DFT results

r2SCAN predicts that ZrNiRhCu in #47 has a product of resistivity and electron mean free path along the least favourable axis of 40.7 ×10⁻¹⁶ Ω m². r2SCAN gives Ca3Cu2In4 in C2/m a product of resistivity and electron mean free path along the least favourable axis of 36.3 ×10⁻¹⁶ Ω m². r2SCAN predicts that Ca8Ag2Au in #12 has a product of resistivity and electron mean free path along the least favourable axis of 29.6 ×10⁻¹⁶ Ω m². r2SCAN predicts that BaPdAl9 in #194 has a product of resistivity and electron mean free path along the least favourable axis of 25.0 ×10⁻¹⁶ Ω m². r2SCAN+rVV10 predicts that AgCrTe4 in #10 has a product of resistivity and electron mean free path along the least favourable axis of 182 ×10⁻¹⁶ Ω m². r2SCAN predicts that Sr3Pd3Cu2 in #63 has a product of resistivity and electron mean free path along the least favourable axis of 27.7 ×10⁻¹⁶ Ω m². r2SCAN gives Y2W4Ni3C3 in #15 a product of resistivity and electron mean free path along the least favourable axis of 26.8 ×10⁻¹⁶ Ω m² and a charge-current spin polarization Pj of 19 %. r2SCAN predicts that ScRuIn2 in #63 has a product of resistivity and electron mean free path along the least favourable axis of 22.2 ×10⁻¹⁶ Ω m². r2SCAN gives MoCr2Si in Ama2 a product of resistivity and electron mean free path along the least favourable axis of 22.1 ×10⁻¹⁶ Ω m². r2SCAN predicts that Li2AgGe in #166 has a product of resistivity and electron mean free path along the least favourable axis of 70.2 ×10⁻¹⁶ Ω m². r2SCAN predicts that Sc2Pd2Al in #15 has a product of resistivity and electron mean free path along the least favourable axis of 29.4 ×10⁻¹⁶ Ω m². r2SCAN predicts that Nb2RuTe4 in #12 has a product of resistivity and electron mean free path along the least favourable axis of 39.7 ×10⁻¹⁶ Ω m². r2SCAN gives V2AuC in R-3m a product of resistivity and electron mean free path along the least favourable axis of 19.7 ×10⁻¹⁶ Ω m². r2SCAN gives TiV3Al2 in #129 a product of resistivity and electron mean free path along the least favourable axis of 360 ×10⁻¹⁶ Ω m². r2SCAN+rVV10 predicts that Ba2Bi3 in #71 has a product of resistivity and electron mean free path along the least favourable axis of 188 ×10⁻¹⁶ Ω m². r2SCAN predicts that Ca2Ag in #62 has a product of resistivity and electron mean free path along the least favourable axis of 20.7 ×10⁻¹⁶ Ω m². r2SCAN predicts that MoNi9Sn2 in P4/mmm has a product of resistivity and electron mean free path along the least favourable axis of 21.3 ×10⁻¹⁶ Ω m² and a charge-current spin polarization Pj of 31 %. r2SCAN predicts that HfNiIrGa in I-4m2 has a product of resistivity and electron mean free path along the least favourable axis of 45.9 ×10⁻¹⁶ Ω m². r2SCAN predicts that Ca3Pd4Al2 in C2/m has a product of resistivity and electron mean free path along the least favourable axis of 31.9 ×10⁻¹⁶ Ω m². r2SCAN gives TiW2Si6 in #21 a product of resistivity and electron mean free path along the least favourable axis of 33.1 ×10⁻¹⁶ Ω m². r2SCAN predicts that Zr4TcZn3 in #123 has a product of resistivity and electron mean free path along the least favourable axis of 43.5 ×10⁻¹⁶ Ω m². r2SCAN predicts that MgVPt2 in #123 has a product of resistivity and electron mean free path along the least favourable axis of 19.3 ×10⁻¹⁶ Ω m². r2SCAN predicts that TiRuGe in #46 has a product of resistivity and electron mean free path along the least favourable axis of 85.7 ×10⁻¹⁶ Ω m². r2SCAN gives Fe2P-type Pt2Ge in #189 a product of resistivity and electron mean free path along the least favourable axis of 26.5 ×10⁻¹⁶ Ω m².